At the ωB97X-D3(BJ) level, the reactant complex of the gas-phase abstraction Ru(cymene)(tmm) + OH → Ru(cyclo[C(CH(CH3)2)CHCHC(CH2)CHCH])(tmm) + H2O (doublet; cymene: p-cymene, tmm: trimethylenemethane) shows a S_rel (298 K, 1 bar, separated reactants as zero) of -125.4 J/(mol K), a r_Ru–O (extra reactant–reactant bond) of 1.93 Å, a Ru-O Mayer bond order (extra bond between the reactants) of 0.87, a Hirshfeld charge of the first reactant fragment of 0.28 e and a summed atomic spin populations Σρ_spin of the reactant 1 fragment of 0.91. According to optB88-vdW//rev-vdW-DF2, NH adsorbed on the Al/Sc termination of Al3Sc(111) (remark: the same calculation in rev-vdW-DF2 missed its lab check) has a formation energy with NH3(g) and H2(g) as reference states of -1.31 eV. According to r2SCAN+rVV10, the reaction HfCl4 → HfCl3* + Cl* at a full inhibitor layer of bis(dimethylamino)dimethylsilane (bound by SiMe2(NMe2)2 → SiC6H17N2* + ½ H2; 2.0 per nm²) on clean (110) surface of molybdenum (surface cell area 1.54 nm²) (remark: the inhibitors move aside, over an unknown barrier) has a dTS(Hf–Cl), reacting atoms of 2.98 Å and a dTS(Cl–Mo), reacting atoms of 3.79 Å. According to HSE06 hybrid DFT, a-Ga-Zn-O (Ga:Zn = 1:5) containing an O_i defect (at a site where it relaxes in charge state 0 to a peroxide ion, with O–Zn bonds of 1.90 and 1.97 Å on one O and 2.07 and 2.08 Å on the other) (remark: a learned potential made the glass; not checked against measurements, and a related check on crystals missed; the RPA puts such levels lower in energy; one site in one model) has an Ec − ε(2−/0) of 1.11 eV. According to r2SCAN meta-GGA, SiGe (space group F-43m) doped with 2.2×10²⁰ cm⁻³ P occupying 0.926% of the Si sublattice (non-SOC calculation, ordered alloy host at its undoped r2SCAN lattice constants, periodic neutral impurity array) (remark: not checked against measurements) has an electron–dopant coupling strength (RMS matrix element × cell volume, Δk = 0.38 Å⁻¹, 0.00 eV from the CB edge) of 29 eV Å³. According to RPBE//r2SCAN+rVV10, the reaction Hf(hfac)3* + F* → Hf vacancy + HfF(hfac)3(g) at a top Hf atom (originally bonded to already come out onto the surface, 6.3 Å from its site, and has 6 F) on m-HfO2(-111) fluorinated to 18.3 F per nm² (surface: rebuilt, cell area: 1.31 nm²) (remark: not checked against measurements; crowded by its periodic images; the surface has many rebuilt forms, and lower ones may exist; the surface is metastable, as it has a lower form) has an energy cost of releasing the etch product from the surface into the gas phase of -1.40 eV. At the PBEsol ΔSCF on r2SCAN geometries level, the mean line of the regular O atoms 3 to 5.5 Å from the metal in the monoclinic HfO2(001) in a stack of TiN(111)/m-HfO2(001)/TiN(111) stack (remark: one small model of the interface; the oxide's binding energies are probably too high) shows an O 1s CEBE (zero at EF, scale calibrated to one measured line) of 531.56 eV. According to HSE06-D3//r2SCAN+rVV10, CH2F2 on α-cristobalite SiO2(101) with 2.4 trimethylsiloxy and 2.4 OH groups per nm² (not dissociated, surface concentration 0.61E14 cm-2) (remark: not checked against measurements; one of several forms of this termination) has an adsorbate binding energy Eb (more negative = stronger binding) of -0.39 eV. At the r2SCAN on r2SCAN+rVV10 geometries level, a surface O atom (bonded to Cl of the adsorbate; accepting an H bond from O; 1.5 Å above the adsorbate-free surface's top heavy atom) beside reacted ClF3 (split into ClF2O (with O from the slab, on In) and F (on In)) on amorphous InGaZnO4 surface with OH at an areal density of 6.9 nm⁻² (adsorption density 0.86 nm⁻²) (remark: one small patch, and a learned potential made the glass; the surface is metastable, as it has a lower form; other products may be lower; less sure, as electrons probably drifted into a level that the hole pulls down) shows a Bader charge of O with the core hole (hole charge included) of -0.51 e. At the binary-encounter-Bethe (BEB) theory on Hartree-Fock orbitals with an ωB97M-V threshold level, gaseous Mg(OMe) (name: methoxomagnesium) (remark: not checked against measurements) shows a total ionization cross section at an incident electron energy of 50 eV of 7.53 Å², a total ionization cross section at an incident electron energy of 70 eV of 7.68 Å², a total ionization cross section at an incident electron energy of 100 eV of 7.30 Å², a total ionization cross section at an incident electron energy of 200 eV of 5.67 Å², a total ionization cross section at an incident electron energy of 500 eV of 3.29 Å² and a total ionization cross section at an incident electron energy of 1000 eV of 1.98 Å². At the r2SCAN meta-GGA level, zinc blende AlN with Lu on 16.7% of the cation sites (stress-free, one quasi-random Al40Lu8N48 cell) (remark: not checked against measurements) shows a unit-cell dimension a of 4.492 Å. At the r2SCAN+rVV10//rev-vdW-DF2 level, the reaction CH* → C* + H* on Si-terminated Mo5Si3(110) (remark: not checked against measurements) shows a surface reaction energy ΔE, each adsorbate in its own cell of 0.65 eV.